Calculated properties

Calculations on orthorhombic Ti5Mo3 (Pmm2) with r²SCAN yield a second-largest principal plasma energy ħω_p as a fraction of the largest of 0.88, a solar-weighted absorptance of a planar surface of 37 %, a visible light transmission (VLT) at 200 nm film thickness of 0.00 %, a localised surface plasmon Q factor (−ε1/ε2) for 555 nm light of 0.05, a reflectance at 555 nm of 56 % and a polarised reflectance contrast ΔR at 555 nm of 5 points.
Calculations on tetragonal Mn2Ni5Ge (P4/mmm) with r²SCAN yield a second-largest principal plasma energy ħω_p as a fraction of the largest of 0.87, a solar-weighted absorptance of a planar surface of 38 %, a visible light transmission (VLT) at 10 nm film thickness of 23 %, a localised surface plasmon Q factor (−ε1/ε2) for 633 nm light of 0.09, a reflectance at 633 nm of 57 % and a polarised reflectance contrast ΔR at 633 nm of 3 points.
Calculations on alpha-Pt2Si with r²SCAN yield a second-largest principal plasma energy ħω_p as a fraction of the largest of 0.66, a solar-weighted absorptance of a planar surface of 33 %, a visible light transmission (VLT) at 200 nm film thickness of 0.00 %, a localised surface plasmon Q factor (−ε1/ε2) for 555 nm light of 0.36, a reflectance at 555 nm of 61 % and a polarised reflectance contrast ΔR at 555 nm of 16 points.
Calculations on perovskite CaRhO3 (Pnma) with r²SCAN yield a second-largest principal plasma energy ħω_p as a fraction of the largest of 0.97, a solar-weighted absorptance of a planar surface of 64 %, a visible light transmission (VLT) at 10 nm film thickness of 31 %, a localised surface plasmon Q factor (−ε1/ε2) for 633 nm light of 0.00, a reflectance at 633 nm of 41 % and a polarised reflectance contrast ΔR at 633 nm of 4 points.
With r²SCAN, we obtain for Li6Sr5 (Cmmm) a second-largest principal plasma energy ħω_p as a fraction of the largest of 0.81, a solar-weighted absorptance of a planar surface of 14 %, a visible light transmission (VLT) at 10 nm film thickness of 75.9 %, a localised surface plasmon Q factor (−ε1/ε2) for 555 nm light of 4.08, a reflectance at 555 nm of 84 % and a polarised reflectance contrast ΔR at 555 nm of 2 points.
Calculations on Li2Cu2Si (R-3m) with r²SCAN yield a second-largest principal plasma energy ħω_p as a fraction of the largest of 1, a solar-weighted absorptance of a planar surface of 34 %, a visible light transmission (VLT) at 10 nm film thickness of 51 %, a localised surface plasmon Q factor (−ε1/ε2) for 633 nm light of 0.89, a reflectance at 633 nm of 60 % and a polarised reflectance contrast ΔR at 633 nm of 12 points.
With r²SCAN, we obtain for CrB-type HfAl a second-largest principal plasma energy ħω_p as a fraction of the largest of 0.58, a solar-weighted absorptance of a planar surface of 46 %, a visible light transmission (VLT) at 10 nm film thickness of 27 %, a localised surface plasmon Q factor (−ε1/ε2) for 250 nm light of 0.14, a reflectance at 250 nm of 47 % and a polarised reflectance contrast ΔR at 250 nm of 15 points.
Calculations on orthorhombic Ca3Rh2Bi3 (Cmcm) with r²SCAN yield a second-largest principal plasma energy ħω_p as a fraction of the largest of 0.60, a solar-weighted absorptance of a planar surface of 53 %, a visible light transmission (VLT) at 10 nm film thickness of 38 %, a localised surface plasmon Q factor (−ε1/ε2) for 633 nm light of 0.00, a reflectance at 633 nm of 47 % and a polarised reflectance contrast ΔR at 633 nm of 9 points.
Calculations on tetragonal Zr3Te2 (I4/mmm) with r²SCAN yield a second-largest principal plasma energy ħω_p as a fraction of the largest of 1, a solar-weighted absorptance of a planar surface of 58 %, a visible light transmission (VLT) at 10 nm film thickness of 33 %, a localised surface plasmon Q factor (−ε1/ε2) for 633 nm light of 0.00, a reflectance at 633 nm of 37 % and a polarised reflectance contrast ΔR at 633 nm of 0 points.
With r²SCAN, we obtain for V3Co (Pm-3n) a second-largest principal plasma energy ħω_p as a fraction of the largest of 1, a solar-weighted absorptance of a planar surface of 31 %, a visible light transmission (VLT) at 10 nm film thickness of 10 %, a localised surface plasmon Q factor (−ε1/ε2) for 633 nm light of 0.268, a reflectance at 633 nm of 70 % and a polarised reflectance contrast ΔR at 633 nm of 0 points.
Calculations on tetragonal MgPd8 (I4/mmm) with r²SCAN yield a second-largest principal plasma energy ħω_p as a fraction of the largest of 0.96, a solar-weighted absorptance of a planar surface of 28 %, a visible light transmission (VLT) at 10 nm film thickness of 24 %, a localised surface plasmon Q factor (−ε1/ε2) for 633 nm light of 0.74, a reflectance at 633 nm of 70 % and a polarised reflectance contrast ΔR at 633 nm of 4 points.
With r²SCAN, we obtain for tetragonal Ta3B2 (P4/mbm) a second-largest principal plasma energy ħω_p as a fraction of the largest of 0.78, a solar-weighted absorptance of a planar surface of 44 %, a visible light transmission (VLT) at 10 nm film thickness of 21 %, a localised surface plasmon Q factor (−ε1/ε2) for 555 nm light of 0.00, a reflectance at 555 nm of 52 % and a polarised reflectance contrast ΔR at 555 nm of 6 points.
With r2SCAN+rVV10, we obtain for orthorhombic Ca6Zn2In (Immm) a second-largest principal plasma energy ħω_p as a fraction of the largest of 0.87, a solar-weighted absorptance of a planar surface of 36 %, a visible light transmission (VLT) at 10 nm film thickness of 42 %, a localised surface plasmon Q factor (−ε1/ε2) for 633 nm light of 0.84, a reflectance at 633 nm of 65 % and a polarised reflectance contrast ΔR at 633 nm of 2 points.
Calculations on Heusler Cu2ZrAl with r²SCAN yield a second-largest principal plasma energy ħω_p as a fraction of the largest of 1, a solar-weighted absorptance of a planar surface of 49 %, a visible light transmission (VLT) at 200 nm film thickness of 0.00 %, a localised surface plasmon Q factor (−ε1/ε2) for 555 nm light of 0.00, a reflectance at 555 nm of 45 % and a polarised reflectance contrast ΔR at 555 nm of 0 points.
Calculations on orthorhombic Co2Ge (Pnma) with r²SCAN yield a second-largest principal plasma energy ħω_p as a fraction of the largest of 0.85, a solar-weighted absorptance of a planar surface of 42 %, a visible light transmission (VLT) at 200 nm film thickness of 0.00 %, a localised surface plasmon Q factor (−ε1/ε2) for 555 nm light of 0.13, a reflectance at 555 nm of 55 % and a polarised reflectance contrast ΔR at 555 nm of 3 points.
With r²SCAN, we obtain for Pd6Si (Cmcm) a second-largest principal plasma energy ħω_p as a fraction of the largest of 0.87, a solar-weighted absorptance of a planar surface of 37 %, a visible light transmission (VLT) at 10 nm film thickness of 24 %, a localised surface plasmon Q factor (−ε1/ε2) for 633 nm light of 0.37, a reflectance at 633 nm of 63 % and a polarised reflectance contrast ΔR at 633 nm of 3 points.
Calculations on rhombohedral Sc5SbSe4 (R-3m) with r2SCAN+rVV10 yield a second-largest principal plasma energy ħω_p as a fraction of the largest of 1, a solar-weighted absorptance of a planar surface of 48 %, a visible light transmission (VLT) at 200 nm film thickness of 0.00 %, a localised surface plasmon Q factor (−ε1/ε2) for 555 nm light of 0.00, a reflectance at 555 nm of 27 % and a polarised reflectance contrast ΔR at 555 nm of 0 points.
With r2SCAN+rVV10, we obtain for cubic YTh3 (Pm-3m) a second-largest principal plasma energy ħω_p as a fraction of the largest of 1, a solar-weighted absorptance of a planar surface of 25 %, a visible light transmission (VLT) at 10 nm film thickness of 11 %, a localised surface plasmon Q factor (−ε1/ε2) for 633 nm light of 0.33, a reflectance at 633 nm of 69 % and a polarised reflectance contrast ΔR at 633 nm of 0 points.
Calculations on tetragonal Dy2Ni2Sn (P4/mbm) with r²SCAN yield a second-largest principal plasma energy ħω_p as a fraction of the largest of 0.63, a solar-weighted absorptance of a planar surface of 41 %, a visible light transmission (VLT) at 10 nm film thickness of 25.2 %, a localised surface plasmon Q factor (−ε1/ε2) for 555 nm light of 0.10, a reflectance at 555 nm of 53 % and a polarised reflectance contrast ΔR at 555 nm of 2 points.
With r²SCAN, we obtain for tetragonal YCu2Sn2 (P4/nmm) a second-largest principal plasma energy ħω_p as a fraction of the largest of 1, a solar-weighted absorptance of a planar surface of 41 %, a visible light transmission (VLT) at 200 nm film thickness of 0.00 %, a localised surface plasmon Q factor (−ε1/ε2) for 555 nm light of 0.08, a reflectance at 555 nm of 57 % and a polarised reflectance contrast ΔR at 555 nm of 4 points.
With r²SCAN, we obtain for tetragonal HfTiSb (I4/mmm) a second-largest principal plasma energy ħω_p as a fraction of the largest of 1, a solar-weighted absorptance of a planar surface of 46 %, a visible light transmission (VLT) at 10 nm film thickness of 27 %, a localised surface plasmon Q factor (−ε1/ε2) for 633 nm light of 0.00, a reflectance at 633 nm of 51 % and a polarised reflectance contrast ΔR at 633 nm of 4 points.
With r²SCAN, we obtain for Nb6Ni16Si7 (Fm-3m) a second-largest principal plasma energy ħω_p as a fraction of the largest of 1, a solar-weighted absorptance of a planar surface of 42 %, a visible light transmission (VLT) at 10 nm film thickness of 18.5 %, a localised surface plasmon Q factor (−ε1/ε2) for 555 nm light of 0.00, a reflectance at 555 nm of 56 % and a polarised reflectance contrast ΔR at 555 nm of 0 points.
Calculations on tetragonal Hg4TeSe2S (I-42m) with r2SCAN+rVV10 (remark: only rough, in a semimetal) yield a second-largest principal plasma energy ħω_p as a fraction of the largest of 0.85.
Calculations on rhombohedral Hg2TeS (R3m) with r2SCAN+rVV10 (remark: only rough, in a semimetal) yield a second-largest principal plasma energy ħω_p as a fraction of the largest of 1.
With r²SCAN, we obtain for hexagonal NbB2 a second-largest principal plasma energy ħω_p as a fraction of the largest of 0.96, a solar-weighted absorptance of a planar surface of 25 %, a visible light transmission (VLT) at 10 nm film thickness of 23 %, a localised surface plasmon Q factor (−ε1/ε2) for 250 nm light of 0.00, a reflectance at 250 nm of 40 % and a polarised reflectance contrast ΔR at 250 nm of 6 points.
Calculations on cubic Ca5Pd6Ge6 (Im-3m) with r²SCAN yield a second-largest principal plasma energy ħω_p as a fraction of the largest of 1, a solar-weighted absorptance of a planar surface of 51 %, a visible light transmission (VLT) at 10 nm film thickness of 26 %, a localised surface plasmon Q factor (−ε1/ε2) for 300 nm light of 0.127, a reflectance at 300 nm of 41 % and a polarised reflectance contrast ΔR at 300 nm of 0 points.
With r²SCAN, we obtain for trigonal Co2Al2Si (P-3m1) a second-largest principal plasma energy ħω_p as a fraction of the largest of 1, a solar-weighted absorptance of a planar surface of 50 %, a visible light transmission (VLT) at 10 nm film thickness of 38 %, a localised surface plasmon Q factor (−ε1/ε2) for 633 nm light of 0.00, a reflectance at 633 nm of 43 % and a polarised reflectance contrast ΔR at 633 nm of 2 points.
Calculations on orthorhombic SmPd2Ge (Pnma) with r²SCAN yield a second-largest principal plasma energy ħω_p as a fraction of the largest of 0.94, a solar-weighted absorptance of a planar surface of 46 %, a visible light transmission (VLT) at 10 nm film thickness of 24 %, a localised surface plasmon Q factor (−ε1/ε2) for 633 nm light of 0.00, a reflectance at 633 nm of 55 % and a polarised reflectance contrast ΔR at 633 nm of 10 points.
Calculations on CsCl-type ScZn with r²SCAN yield a second-largest principal plasma energy ħω_p as a fraction of the largest of 1, a solar-weighted absorptance of a planar surface of 49 %, a visible light transmission (VLT) at 200 nm film thickness of 0.00 %, a localised surface plasmon Q factor (−ε1/ε2) for 555 nm light of 0.00, a reflectance at 555 nm of 48 % and a polarised reflectance contrast ΔR at 555 nm of 0 points.
Calculations on rhombohedral V6Fe7 (R-3m) with r²SCAN yield a second-largest principal plasma energy ħω_p as a fraction of the largest of 1, a solar-weighted absorptance of a planar surface of 36 %, a visible light transmission (VLT) at 10 nm film thickness of 13.9 %, a localised surface plasmon Q factor (−ε1/ε2) for 555 nm light of 0.11, a reflectance at 555 nm of 61 % and a polarised reflectance contrast ΔR at 555 nm of 1 points.
Calculations on Zr3Rh5 (Cmcm) with r²SCAN yield a second-largest principal plasma energy ħω_p as a fraction of the largest of 0.93, a solar-weighted absorptance of a planar surface of 42 %, a visible light transmission (VLT) at 200 nm film thickness of 0.00 %, a localised surface plasmon Q factor (−ε1/ε2) for 555 nm light of 0.00, a reflectance at 555 nm of 52 % and a polarised reflectance contrast ΔR at 555 nm of 1 points.
Calculations on hexagonal Nd2RuAl3 (P6_3/mmc) with r2SCAN+rVV10 yield a second-largest principal plasma energy ħω_p as a fraction of the largest of 1, a solar-weighted absorptance of a planar surface of 44 %, a visible light transmission (VLT) at 10 nm film thickness of 22 %, a localised surface plasmon Q factor (−ε1/ε2) for 633 nm light of 0.00, a reflectance at 633 nm of 54 % and a polarised reflectance contrast ΔR at 633 nm of 3 points.